Computed values

[r2SCAN+rVV10] hydroxylated monoclinic HfO2(-111), with 2.3 terminal OH and 2.3 bridging OH per nm², HfCl4 adsorbed on a full inhibitor layer of butanethiol (bound by BuSH + OH* → C4H9S* + H2O; 3.8 per nm²), less one molecule per cell,, 1.31 nm² cell (remark: not checked against measurements): non-dissociative adsorption energy (negative if bound) = -2.05 eV